When the surface reaction SiH₃OC(CH₃)(CHC(CH₃)(O))_ads → acac_ads + SiH₃_ads on Ru(101̄1) (acac: acetylacetonate) is calculated with optB88-vdW//rev-vdW-DF2 (remark: the same calculation in rev-vdW-DF2 missed its lab check; the path may rise further; it probably has a faster way to split; only an estimate, as no saddle converged; the top lies below the separated reactants or products), the energy of the transition state relative to the gas-phase reactant is -1.22 eV.